Simulation summary

A neutral Si vacancy (next to 2 Mo, 3 Nb and 4 Pd) in NbMoPd2Si2 [Pmn21] (24-atom cell) was studied in GGA-PBE, where its DOS within ~0.4 eV of E<sub>F</sub> equals 0.582 states/eV per atom.